First-principles data

compound & system & method & remark & result \\
\hline
amorphous InGaZnO4 of low density (5.53 g/cm³) & Ga atom (bonded to 4 O; 3.62 Å from the defect) at interstitial H (charge -1; as H on metal; nearest metals Zn at 1.6 Å, Zn at 1.7 Å, In at 3.2 Å, In at 3.4 Å and Zn at 3.4 Å) & LAK on r2SCAN geometries & such values missed their lab check; a learned potential made the glass; usually not the lowest form at this charge & ⁷¹Ga C_Q 20.3 MHz \\
amorphous Ga2O3 & Ga atom (bonded to 5 O at 1.82 to 2.23 Å), non-defective cell, melt-quench realization 1 & r2SCAN & such values missed their lab check; a learned potential made the glass; the sign means little, as η is near 1 & ⁷¹Ga C_Q -11.2 MHz; electric field gradient asymmetry parameter 0.99 \\